DFT results

[r2SCAN meta-GGA] LiAl in Fd-3m, C at an interstitial site (C_{i}): relaxation volume (256-site supercell) = 10.8 Å³, distance from the defect atom to the nearest Al atom = 1.92 Å
[r2SCAN meta-GGA] zinc blende SiC, P at the Si position (PSi), ground-state structure at each charge state q (remark: not checked against measurements): relaxation volume (charge +1, Fermi level at the valence band top) = -2.5 Å³, relaxation volume (charge +1, Fermi level at the conduction band bottom) = -2.9 Å³, slope of the formation energy with tensile biaxial strain in the (001) plane (charge +1, Fermi level at the valence band top) = 47 meV/%, slope of the formation energy with tensile strain under uniaxial stress along [110] (charge +1, Fermi level at the valence band top) = 25 meV/%
[DD-r2SCAN] α-quartz SiO2 in P3221, Os at the Si position (OsSi), ground-state structure at each charge state q (remark: not checked against measurements): relaxation volume (charge +1, Fermi level at the valence band top) = 4.7 Å³, relaxation volume (charge +1, Fermi level at the conduction band bottom) = 25.4 Å³
[GGA-PBEsol] Rh, substitutional Ti impurity (TiRh) (remark: this method missed its lab check): relaxation volume = 1.0 Å³, slope of the formation energy with tensile biaxial strain in the (111) plane = -28 meV/%, slope of the formation energy with tensile strain under uniaxial stress along [100] = -7 meV/%
[HSEsol] alpha-Al2O3, Cd at the Al position (CdAl), ground-state structure at each charge state q (remark: not checked against measurements): relaxation volume (charge -1, Fermi level at the valence band top) = 11.8 Å³, relaxation volume (charge -1, Fermi level at the conduction band bottom) = 3.8 Å³, slope of the formation energy with tensile biaxial strain in the (001) plane (charge -1, Fermi level at the valence band top) = -445 meV/%, slope of the formation energy with tensile strain under uniaxial stress along [100] (charge -1, Fermi level at the valence band top) = -157 meV/%
[GGA-PBEsol] TiN, N vacancy defect (VN) (remark: not checked against measurements): relaxation volume = -0.3 Å³, slope of the formation energy with tensile biaxial strain in the (001) plane = 10 meV/%, slope of the formation energy with tensile strain under uniaxial stress along [100] = 4 meV/%
[r2SCAN meta-GGA] m-HfO2, Hf vacancy defect next to W at the Hf position (VHf–WHf), ground-state structure at each charge state q (remark: not checked against measurements): relaxation volume (charge -2, Fermi level at the valence band top) = 1.0 Å³, relaxation volume (charge -2, Fermi level at the conduction band bottom) = -0.8 Å³, slope of the formation energy with tensile biaxial strain in the (001) plane (charge -2, Fermi level at the valence band top) = -77 meV/%, slope of the formation energy with tensile strain under uniaxial stress along [100] (charge -2, Fermi level at the valence band top) = -101 meV/%
[r2SCAN meta-GGA] CoSi in P213, B at an interstitial site (B_{i}): relaxation volume (216-site supercell) = 8.2 Å³, distance from the defect atom to the nearest Si atom = 1.95 Å, Bader charge of the B defect atom = -1.65 e